With rev-vdW-DF2, we obtain for pseudomorphic Co on Au(110) (remark: the same calculation in r2SCAN+rVV10 missed its lab check on wetting; two layers have merged into one denser, buckled layer) a film growth energy per atom for monolayer 3, referenced to the relaxed bulk metal of -0.17 eV and an energy to add 2 monolayers together from the unstrained bulk metal, per cell with one atom in each of 2.03 eV.